Computed values

CoAl3 (space group P63/mmc), (0001) surface, 3.7 Å film by DFT (LDA) (remark: doubtful: it includes the strain energy of another functional's geometry) => γ_surf 1.91 J/m²
Al7GeC4O4 (space group Cm), close pair by PET-MAD-S 1.6+D3(BJ) (machine-learned potential) => pair interaction energy E_int (negative values indicate attraction) -0.048 eV
LiTiSi2O6 (space group C2/c), (001) surface, 5.0 Å film by r2SCAN+D3(BJ) => net magnetic moment μ 0.10 μB/atom
Ni-Ag-Sn compound Ni3Ag3Sn2 (space group R-3m, no. 166), (11-20) surface, 6.5 Å thick film by DFT-PBEsol (remark: doubtful) => DOS within ~0.2 eV of EF 0.585 states/eV per atom
silver fluoride (space group P63/mmc, no. 194), Mg substitutional on Ag, 1 out of 18 by DFT (LDA) => theoretical energy gap between occupied and unoccupied states 0.000 eV
TiMoSiGe (space group Pmm2), Bi substituting for Ge, 1 in 8 by r2SCAN+SOC => DOS within ~0.4 eV of EF 0.606 states/eV per atom
Ta-Ga-Al compound TaGa2Al (space group I4/mmm, no. 139), (100) surface, 15.2 Å thick film by HSE03 => vacuum work function 4.26 eV
FeSi-type ruthenium monosilicide (space group P213, no. 198), Cl substitutional on Si, 1 out of 16 by DFT-PBEsol => theoretical energy gap between occupied and unoccupied states 0.000 eV